Computed values

| Crystal | Theory | Remark | Activation barrier with respect to the separately adsorbed reactants [eV] |
|---|---|---|---|
| surface step H2O* + I* → HI* + OH* on the (111) face of iridium | rev-vdW-DF2 | this method missed its lab check | 2.09 |
| surface step CH2CH* + O* → CH2C* + OH* on the (10-15) face of ruthenium | r²SCAN+rVV10//rev-vdW-DF2 | the same calculation in rev-vdW-DF2 missed its lab check | 1.51 |
| the reaction CH3C(O)CC(CH)O* + O* → CH2C(O)CC(CH)O* + OH* on Mo(110) | RPBE//rev-vdW-DF2 | - | 1.61 |
| surface step Rh(CH2CHCH2)2* + O* → Rh(CH2CHCH2)(CH2CHCH)* + OH* on the (111) face of rhodium | optB88-vdW//rev-vdW-DF2 | the same calculation in rev-vdW-DF2 missed its lab check | 1.53 |
| the reaction Al(N(CH3)2)3* + ScCl3* → Al(N(CH3)2)3Cl* + ScCl2* on Al/Sc-terminated Al3Sc(111) | optB88-vdW//rev-vdW-DF2 | the same calculation in rev-vdW-DF2 missed its lab check | 1.26 |
| surface step CH3N(CH)CHCN(CH2)CH3* + O* → CH3N(C)CHCN(CH2)CH3* + OH* on the (0001) face of cobalt | rev-vdW-DF2 | this method missed its lab check; close to its periodic image, so may depend on the cell's size | 1.25 |